DFT results

crystal	case	method	remark	energy of the transition state less that on the clean surface, both relative to the gas [eV]
the reaction (CH3)3CNH2* → (CH3)3CNH* + H* on Mo(110) precovered with 2.3 (Cp) per nm²	1.75 nm² cell	RPBE//rev-vdW-DF2	the clean surface's cell may differ in width	0.85